N2H8AtCl [F-43m], at 3 GPa; PBEsol; lowest optical phonon at the zone centre (negative if imaginary): 94.93 cm⁻¹; mean electronic relative permittivity: 3.641; long-wavelength refractive index (mean over directions): 1.908; birefringence (extraordinary less ordinary index): 0.000